Calculated properties

## zinc-blende CdSe [F-43m], (110) surface, 11.0 Å film
PBE+D3(BJ) results
computed smallest valence-to-conduction band gap at the same k-point: 1.204 eV
lab value: bulk CdSe (zincblende, F-43m): band gap 1.7 eV (300 K)

## corundum-type Ti2O3 [R-3c], (0001) surface, 9.3 Å film
PBE results
mean distance to the closest neighbouring atom: 1.947 Å
film thickness measured between the outermost atomic centers: 8.014 Å
minimum atomic pair distance r_min: 1.835 Å

## VNbC₂ [R3̄m], neutral vacant Nb site (Va_Nb), relative to the pure elements, supercell of 28 atoms
r2SCAN results
E_f: 4.27 eV

## InGa3Al2N6 [P3m1], neutral N interstitial, 36-atom cell
r2SCAN results
total magnetization of the cell: 1 Bohr magnetons
maximum atom-resolved spin moment: 0.460 Bohr magnetons